Calculated properties

- β-Si3N4(0001) with 6.0 NH2/nm² and 6.0 NH/nm², band of the rock of CH3 bonded to C (mixed with the C-C stretch of CH3 bonded to C; the 3rd highest in wavenumber of 4 such; 4 modes per cell) at the reacting site after the step N-H* + Mo(NtBu)2(NMe2)2 → N-Mo(NtBu)2(NMe2)* + HNMe2, 1.5 nm² per periodic cell: r2SCAN+rVV10 (remark: such values missed their lab check in r2SCAN+rVV10; the product may have lower forms) harmonic wavenumber of the lowest mode in the band 918 1/cm, position of the band's highest-lying mode in the harmonic approximation 955 1/cm
- cubic metallic silver in No. 225, Fe on a lattice site: RPBE on r2SCAN geometries (remark: not checked against measurements) dissolution energy of Fe, referenced to bulk Fe 1.30 eV